PBEsol predicts that WPtPd (100) (space group Imm2, #44) (thickness t = 4.1 Å) has a density of states N(E) averaged over approximately E_F ± 0.2 eV of 1.015 states/eV per atom.

r2SCAN predicts that CaBi2 (001) (space group Cmcm, #63) (thickness t = 6.8 Å) has a density of states N(E) averaged over approximately E_F ± 0.2 eV of 0.935 states/eV per atom.

LDA gives an ultrathin sheet of Zr2S2SeTe (space group Pm, #6) (2 layers thick) (remark: doubtful) a density of states N(E) averaged over approximately E_F ± 0.2 eV of 0.139 states/eV per atom.

PBEsol gives NaIn (001) (space group Fd-3m, #227) (thickness t = 9.3 Å) a density of states N(E) averaged over approximately E_F ± 0.2 eV of 0.537 states/eV per atom.

PBE gives K2NiF4-type Ba2RuO4 (space group I4/mmm, #139) a density of states N(E) averaged over approximately E_F ± 0.2 eV of 0.481 states/eV per atom, a spin polarization ratio near the Fermi energy of -9.16 % and a largest on-site spin moment of 0.850 μB.

PBE gives Ti4O5 (100) (space group I4/m, #87) (thickness t = 10.0 Å) a density of states N(E) averaged over approximately E_F ± 0.2 eV of 0.377 states/eV per atom.

PBE gives PtNi6 (100) (space group C2/m, #12) (thickness t = 5.0 Å) a density of states N(E) averaged over approximately E_F ± 0.2 eV of 1.724 states/eV per atom, a spin polarization ratio near the Fermi energy of -77.51 % and a largest on-site spin moment of 0.768 μB.

PW91 gives a (001) thin film of niobium metal (t ≈ 10 Å, outermost Nb atoms replaced with Ag) a density of states N(E) averaged over approximately E_F ± 0.2 eV of 1.052 states/eV per atom.

PBEsol predicts that the (001) surface of C54 TiGe2 (space group Fddd) (8.8 Å film) has a density of states N(E) averaged over approximately E_F ± 0.2 eV of 0.943 states/eV per atom.

PBEsol predicts that HfTaN2 (11-20) (space group P-6m2, #187) (thickness t = 7.5 Å) has a density of states N(E) averaged over approximately E_F ± 0.2 eV of 0.556 states/eV per atom.

PBE predicts that Pd2GeSi (010) (space group Pmc21, #26) (thickness t = 18.8 Å) has a density of states N(E) averaged over approximately E_F ± 0.2 eV of 0.399 states/eV per atom.

PBEsol gives the (100) surface of WMoN2 (space group Imm2) (4.3 Å film) a density of states N(E) averaged over approximately E_F ± 0.2 eV of 0.657 states/eV per atom.

PBE predicts that LuSc2N3 (10-10) (space group P-3m1, #164) (thickness t = 5.6 Å) (remark: doubtful) has a density of states N(E) averaged over approximately E_F ± 0.2 eV of 0.399 states/eV per atom.

r2SCAN predicts that alpha′-CoFe (110) (thickness t = 12.1 Å) has a density of states N(E) averaged over approximately E_F ± 0.2 eV of 0.362 states/eV per atom, a spin polarization ratio near the Fermi energy of -34.34 % and a largest on-site spin moment of 3.140 μB.

PBEsol predicts that beta-zirconium monosilicide (010) (thickness t = 19.8 Å) has a density of states N(E) averaged over approximately E_F ± 0.2 eV of 0.596 states/eV per atom.

PBE predicts that Zr3N2 (0001) (space group R-3c, #167) (thickness t = 7.8 Å) (remark: doubtful) has a density of states N(E) averaged over approximately E_F ± 0.2 eV of 0.588 states/eV per atom.

PW91 predicts that a (111) thin film of AuGa2 (t ≈ 14 Å, outermost Ga atoms replaced with Sb) has a density of states N(E) averaged over approximately E_F ± 0.2 eV of 0.353 states/eV per atom.

PBEsol gives a (010) thin film of Ag2InSn (thickness ≈ 10 Å, indices referred to the ordered cell, Sb substituted for the outermost In) (remark: doubtful) a density of states N(E) averaged over approximately E_F ± 0.2 eV of 0.344 states/eV per atom.

PBEsol gives AuCu3Sn4 (10-10) (space group P-3m1, #164) (thickness t = 3.7 Å) a density of states N(E) averaged over approximately E_F ± 0.2 eV of 0.520 states/eV per atom.

PBE predicts that the (100) surface of NbVAsP (space group Imm2) (10.0 Å film) has a density of states N(E) averaged over approximately E_F ± 0.2 eV of 0.815 states/eV per atom.

LDA predicts that TiP-type zirconium monoarsenide (11-20) (space group P63/mmc, #194) (thickness t = 9.5 Å) has a density of states N(E) averaged over approximately E_F ± 0.2 eV of 0.575 states/eV per atom.

LDA predicts that the (100) surface of WMoSi4 (space group C2/m) (7.8 Å film) has a density of states N(E) averaged over approximately E_F ± 0.2 eV of 0.561 states/eV per atom.

SCAN predicts that an ultrathin sheet of niobium diselenide (space group P63/mmc, #194) (2 layers thick) has a density of states N(E) averaged over approximately E_F ± 0.2 eV of 0.835 states/eV per atom.

PBEsol gives tungsten phosphide (11-20) (space group P-6m2, #187) (thickness t = 6.4 Å) a density of states N(E) averaged over approximately E_F ± 0.2 eV of 0.595 states/eV per atom.